Computed values

[DFT (PBEsol)] monoclinic ScInSi₂O₇ (space group C2) (remark: doubtful: it includes the strain energy of another functional's geometry): formation enthalpy = -2.73 eV atom⁻¹